DFT results

Compound & Symmetry & System & Functional & Remark & Surface formation energy [J/m^2] & experimental value \\
\hline
(001)-oriented Al$_{5}$Ni$_{4}$ surface & I4/mmm, no. 139 & spin-restricted & DFT (r2SCAN) & - & 1.4 & - \\
Nb3WB4 & Amm2 & (001) surface & DFT (r2SCAN) & - & 3.5 & - \\
(0001)-oriented KS$_{6}$Sc$_{3}$Zr$_{2}$ surface & P$\bar{3}$m1, no. 164 & - & DFT (r2SCAN) & - & 0.6 & - \\
(021)-oriented C$_{3}$S$_{2}$ surface & Cmce, no. 64 & - & r²SCAN+rVV10 & - & 0.1 & - \\
(110)-oriented AgCl surface & F$\bar{4}$3m, no. 216 & - & r²SCAN+rVV10 & perhaps lowered by a distortion & 0.2 & - \\
calcite (CCaO$_{3}$) & - & (10$\bar{1}$4) face & DFT (r2SCAN) & - & 0.5 & surface energy 0.23 J/m² (calcite, single crystal, (10-14) face, cleavage) \\
(111)-oriented HfPt$_{5}$Si surface & P4/mmm, no. 123 & - & DFT (r2SCAN) & - & 2.0 & - \\
(011)-oriented CaIn$_{4}$Ir surface & Pmma, no. 51 & - & DFT (r2SCAN) & - & 0.9 & - \\
(112)-oriented Ba$_{2}$BiInS$_{5}$ surface & Cmc2$_{1}$, no. 36 & - & r²SCAN+rVV10 & - & 0.7 & - \\
(123)-oriented Ga$_{8}$Pd$_{3}$Y$_{3}$ surface & Immm, no. 71 & - & DFT (r2SCAN) & - & 1.2 & - \\
(0001)-oriented hcp Tc surface & P6$_{3}$/mmc, no. 194 & - & DFT (r2SCAN) & - & 2.3 & - \\
(114)-oriented NbTa surface & P4/nmm, no. 129 & - & DFT (r2SCAN) & - & 2.7 & - \\
(01$\bar{1}$1)-oriented Dy$_{2}$O$_{2}$S surface & P$\bar{3}$m1, no. 164 & - & DFT (r2SCAN) & - & 0.8 & - \\
(010)-oriented Ga$_{3}$GeSr$_{2}$ surface & Fmmm, no. 69 & - & DFT (r2SCAN) & - & 1.1 & - \\
(3$\bar{1}$0)-oriented Al$_{9}$BaCsMg$_{7}$N$_{16}$Sr$_{2}$ surface & P1, no. 1 & - & DFT (r2SCAN) & - & 1.2 & - \\
(012)-oriented Ba$_{3}$Cu$_{2}$F$_{3}$LiSe$_{3}$ surface & Pmmn, no. 59 & - & DFT (r2SCAN) & - & 0.5 & - \\
(131)-oriented AsSi$_{5}$V$_{3}$ surface & C2, no. 5 & - & r²SCAN+rVV10 & - & 2.0 & - \\
(116)-oriented Al$_{2}$Hf surface & I4$_{1}$/amd, no. 141 & - & DFT (r2SCAN) & - & 1.7 & - \\
(101)-oriented AsFeHf surface & Pnma, no. 62 & - & DFT (r2SCAN) & - & 1.8 & - \\
(21$\bar{3}$0)-oriented MgO$_{4}$Zn$_{3}$ surface & P6$_{3}$mc, no. 186 & - & DFT (r2SCAN) & - & 1.2 & - \\
GdAgHg7Cd3Te4Se8 & P1 & (100) surface & DFT (r2SCAN) & - & 0.2 & - \\
(010)-oriented As$_{16}$Ba$_{15}$GdKSr$_{7}$ surface & P1, no. 1 & - & DFT (r2SCAN) & - & 0.4 & - \\
(10$\bar{1}$0)-oriented B$_{4}$Hf$_{3}$N surface & P6$_{3}$/mmc, no. 194 & - & DFT (r2SCAN) & - & 3.0 & - \\
(100)-oriented HN$_{5}$UY$_{2}$Zr surface & P1, no. 1 & - & DFT (r2SCAN) & - & 1.0 & - \\